Simulation summary

- SnPt3S8 in P2/m, sheet, 1 layer: HSE06+BSE binding energy of the first direct exciton 0.646 eV
- SnPtO$_{4}$ in C2/m, two-dimensional crystal, 1-layer-thick film: HSE06+BSE binding energy of the first direct exciton 1.939 eV, first bright exciton energy E$_{X}$ 2.717 eV